crystal	space group	system	theory	remark	result
GaAs (gallium monoarsenide)	F$\bar{4}$3m, No. 216	full screw dislocation, Burgers vector 1/2⟨110⟩, line along ⟨110⟩, core structure: shuffle set, in the middle of a six-membered ring, dipole array with cores 20 Å apart	r2SCAN meta-GGA	not checked against measurements	smallest bond angle (at the core) 90 degrees; largest bond angle (at the core) 131 degrees; lowest change in an atom's Voronoi volume from the bulk (at the core) -2.2 %; highest change in an atom's Voronoi volume from the bulk (at the core) 1.8 %
gas-phase reaction CH2NCCH → CH2N + CHC	-	-	a collision-limit estimate on PBE0-D3(BJ) with Lindemann falloff	not checked against measurements	log10 of an upper bound on the rate constant in s⁻¹ (300 °C, in 100 Pa of N2) -24.0
SnF$_{2}$⁺ + F dissociation pathway of isolated SnF$_{3}$⁺	-	-	ωB97M-V//ωB97X-D3(BJ)	not checked against measurements	dissociation energy at 0 K 3.48 eV
bare, unpassivated amorphous InGaZnO$_{4}$	-	N atom (bonded to 2 C and Hf, and to Zn of the surface) of intact adsorbed Hf(NMe2)4, coverage 0.86 per nm²	PBEsol ΔSCF on r2SCAN+rVV10 geometries	not checked against measurements; one small patch, and a learned potential made the glass; partly dissociated, with a bond stretched by over 18%	core-level N 1s binding-energy shift (relative to N bonded to 2 C and Hf in gaseous Hf(NMe2)4) 1.36 eV
YAl$_{3}$N$_{4}$	Cm, No. 8	molybdenum atom occupying an yttrium lattice site (Mo$_{Y}$), an ordered alloy	r2SCAN with HSE06 band edges	less sure for a partly filled d or f shell; the host's gap may be too narrow	transition level above valence band (+2/+1) 2.03 eV; transition level below conduction band (+2/+1) 1.68 eV; transition level above valence band (+1/0) 2.98 eV; transition level below conduction band (+1/0) 0.73 eV
two-atom system of uncharged Mg and V in free space	-	lowest electronic state found, positive if the V end is positive	scalar-relativistic r2SCAN	-	dipole moment (1 Å apart) 1.17 D; dipole moment (1.1 Å apart) 2.74 D; dipole moment (1.2 Å apart) 3.75 D; dipole moment (1.3 Å apart) 3.88 D; dipole moment (1.4 Å apart) 0.65 D; dipole moment (1.5 Å apart) 1.06 D
symmetric tilt boundary Σ99 (771)[1$\bar{1}$0] in Ag (fcc)	-	-	RPBE	the same calculation in r2SCAN missed its lab check; a lower structure may exist; may depend on the cell's size	grain boundary energy 0.286 J/m²
intermediate in the aqueous cleavage of the Ga-P bond of Ga(OH)2(H2O)-PH2 (a cluster model of GaP) by water	-	6 further explicit waters, in pure water, hydrolysis; at this point: with the bond whole and no new group other than water on the metal	B3LYP-D4/C-PCM	-	Ga-P distance (bond to the leaving group) 2.426 Å
cleavage reaction Si$_{2}$H$_{6}$(a) → 2 SiH$_{3}$(a) on the N(CH$_{3}$)$_{2}$-covered Mo(110) facet (4.5 N(CH$_{3}$)$_{2}$ per square nanometre)	-	1.12 nm² cell	harmonic transition-state theory on optB88-vdW//rev-vdW-DF2	the same calculation in rev-vdW-DF2 missed its lab check on clean surfaces' barriers; the layer rearranges into a higher form than its reference, and a lower one may exist; only an estimate, as no saddle converged	log10 of the backward rate constant in s⁻¹ (300 °C, per site at unit coverages) -18.3
ordered GeSe$_{0.75}$S$_{0.25}$	P$\bar{1}$, No. 2	carbon atom occupying a germanium lattice site (C$_{Ge}$), an ordered alloy, on the 2i site with 3 Se neighbours at a mean 2.55 Å, with the pure elements as reservoirs	rev-vdW-DF2 with HSE06 band edges	not checked against measurements	formation energy with Fermi level in mid gap 4.12 eV; most stable charge with Fermi level in mid gap 0.00 e
SrAu2Ge2	I4/mmm	r2SCAN structure	LAK	-	mean Fermi velocity 9.88 ×10⁵ m/s
Ca2Rh5B4	Fmmm	r2SCAN structure, axes a < b < c	r2SCAN + spin-orbit coupling	-	mean Fermi velocity 4.39 ×10⁵ m/s